First-principles data

[GGA-PBEsol] CHf2Mo2N (Cmmm, no. 65), on the lattice of Ti2Mo2CN: electronic DOS in a window of about ±0.2 eV centered on the Fermi energy = 0.586 states/eV per atom